{"formula": "O vacancy with 2 F atoms added near the interface between Al₂O₃ and cation-terminated In₀.₅Ga₀.₅As(001)", "case": "0.1 Å into In₀.₅Ga₀.₅As from interface 1 (cation-terminated top (001) face of In₀.₅Ga₀.₅As, in contact with Al₂O₃)", "xc": "HSE", "remark": "one site in one model; shallow levels aren't counted; a nearby site is lower; a lower state of another sort isn't counted", "stable charge state across the In₀.₅Ga₀.₅As band gap [e]": 0.00}